DFT results

Formula, Symmetry, Method, Remark, Result
rhombohedral Al3CuNbTi, "R3m, rhombohedral", PBEsol, -, volume 14.9 Å³ per atom
monoclinic Rb4HIBr2, "P2/m, monoclinic", SCAN+rVV10, doubtful, hole mass (harmonic mean over directions) 6.760 m_e